| formula | functional | remark | κ_tot(300 K) [W/(m K)] | electronic part of the thermal conductivity (κ_el) at 300 K [W/(m K)] | vibrational thermal conductivity κ_vib (300 K) [W/(m K)] |
|---|---|---|---|---|---|
| amorphous Mo44B40N10W6 | r²SCAN | a learned potential made the glass; this method failed its lab check | 5.00 | 4.38 | 0.62 |
| amorphous Zr67W33 | r²SCAN | a learned potential made the glass; some cells are partly ordered; this method failed its lab check | 5.73 | 5.19 | 0.54 |
| a-Ni₀.₆₃Al₀.₂₉Ta₀.₀₈ | r²SCAN | a learned potential made the glass; some cells are partly ordered; this method failed its lab check | 6.06 | 5.38 | 0.68 |
| a-Mo₀.₇₄Si₀.₂₆ | r²SCAN | a learned potential made the glass; this method failed its lab check | 5.55 | 4.86 | 0.69 |
| a-Mg₀.₇Ag₀.₁₅Cu₀.₁₅ | r²SCAN | a learned potential made the glass; this method failed its lab check | 9.56 | 9.04 | 0.52 |
| a-Zr₀.₅₆Ti₀.₃₃Si₀.₁₁ | r²SCAN | a learned potential made the glass; this method failed its lab check | 4.87 | 4.28 | 0.58 |
| a-Mo₀.₇₂B₀.₂₈ | r²SCAN | a learned potential made the glass; this method failed its lab check | 5.99 | 5.27 | 0.73 |
| amorphous Mo70B30 | r²SCAN | a learned potential made the glass; this method failed its lab check | 6.06 | 5.35 | 0.71 |
| melt-quenched amorphous Ni₀.₅₄Si₀.₃₄B₀.₁₂ | r²SCAN | a learned potential made the glass; this method failed its lab check | 4.52 | 3.78 | 0.74 |
| a-Mo₀.₄₉Si₀.₂₉Al₀.₂₂ | r²SCAN | a learned potential made the glass; this method failed its lab check | 4.05 | 3.41 | 0.64 |
| a-W₀.₆₉Y₀.₃₁ | r²SCAN | a learned potential made the glass; this method failed its lab check | 4.73 | 4.27 | 0.46 |
| melt-quenched amorphous Zr₀.₅N₀.₃₁Al₀.₁₉ | r²SCAN | a learned potential made the glass; this method failed its lab check | 3.08 | 2.52 | 0.56 |
| a-Pd₀.₈₁Si₀.₁₄Cu₀.₀₅ | r²SCAN | a learned potential made the glass; this method failed its lab check | 9.32 | 8.65 | 0.66 |
| a-Zr₀.₅₁Al₀.₂₈Si₀.₂₁ | r²SCAN | a learned potential made the glass; this method failed its lab check | 3.86 | 3.33 | 0.53 |
| amorphous Mo62B38 | r²SCAN | a learned potential made the glass; this method failed its lab check | 5.62 | 4.94 | 0.68 |
| melt-quenched amorphous W₀.₅₆N₀.₃₉Mo₀.₀₅ | r²SCAN | a learned potential made the glass; this method failed its lab check | 3.58 | 3.04 | 0.54 |
| a-Zr₀.₆₃Ta₀.₃₇ | r²SCAN | a learned potential made the glass; some cells are partly ordered; this method failed its lab check | 5.98 | 5.46 | 0.52 |
| a-Cu₀.₅₈Zr₀.₄₂ | r²SCAN | a learned potential made the glass; this method failed its lab check | 4.80 | 4.15 | 0.65 |
| a-Ni₀.₅₆B₀.₂₃Mo₀.₂₁ | r²SCAN | a learned potential made the glass; this method failed its lab check | 5.99 | 5.15 | 0.84 |
| a-Mo₀.₆₅Ni₀.₃₅ | r²SCAN | a learned potential made the glass; this method failed its lab check | 7.32 | 6.51 | 0.81 |
| a-Ti₀.₄₇Zr₀.₂₇Al₀.₂₆ | r²SCAN | a learned potential made the glass; some cells are partly ordered; this method failed its lab check | 4.49 | 3.85 | 0.64 |
| a-La₀.₅Ni₀.₄₄P₀.₀₆ | r²SCAN | a learned potential made the glass; this method failed its lab check | 3.79 | 3.47 | 0.32 |
| a-Cu₀.₅₇Ta₀.₃₇Zr₀.₀₆ | r²SCAN | a learned potential made the glass; the alloy has partly unmixed; this method failed its lab check | 5.37 | 4.79 | 0.58 |
| amorphous Zr29Y27Cu22Ti22 | r²SCAN | a learned potential made the glass; this method failed its lab check | 4.18 | 3.66 | 0.51 |
| a-W-Al (30 at.% Al, balance W) | r²SCAN | a learned potential made the glass; some cells are partly ordered; this method failed its lab check | 4.46 | 4.00 | 0.46 |
| a-Ni₀.₅₆Ir₀.₂₈P₀.₁₆ | r²SCAN | a learned potential made the glass; this method failed its lab check | 6.81 | 6.27 | 0.55 |
| a-Mg₀.₄₅Ca₀.₃₆Zr₀.₁₉ | r²SCAN | a learned potential made the glass; the alloy has partly unmixed; this method failed its lab check | 6.22 | 5.79 | 0.43 |
| melt-quenched amorphous Ta₀.₆₂B₀.₂₆N₀.₀₆Nb₀.₀₆ | r²SCAN | a learned potential made the glass; this method failed its lab check | 4.31 | 3.83 | 0.49 |
| a-Zr₀.₅₅Al₀.₂₇Ni₀.₁₈ | r²SCAN | a learned potential made the glass; this method failed its lab check | 4.46 | 3.94 | 0.53 |
| a-Mo₀.₇₂Al₀.₂₈ | r²SCAN | a learned potential made the glass; some cells are partly ordered; this method failed its lab check | 5.68 | 5.01 | 0.67 |
| a-Zr₀.₅₁Ca₀.₂₈Ti₀.₁₆P₀.₀₅ | r²SCAN | a learned potential made the glass; the alloy has partly unmixed; this method failed its lab check | 4.07 | 3.61 | 0.46 |